compound; space group; system; method; remark; substitution energy [eV]
trigonal In3Au3PdSn2; P3m1, no. 156; As_Sn center (10-fold site), 1 out of 8; DFT-PBEsol; -; 0.65
stibnite Sb2S3; Pnma; Br substituting for S (3-fold site), 1 in 24; HSE06+D3(BJ); doubtful: it includes the strain energy of another functional's geometry; 0.51